Simulation summary

formula & space group & functional & remark & enthalpy of mixing ΔH_mix from the P4/nmm end members SrSbP and SrSbBi [meV atom⁻¹] \\
\hline
tetragonal Sr4Sb4BiP3 & I4mm & DFT (PBEsol) & doubtful: the cell and its end members may not have kept one structure & 33.09 \\
orthorhombic Sr2Sb2BiP & Imma & r2SCAN meta-GGA & doubtful: the cell and its end members may not have kept one structure & 33.81 \\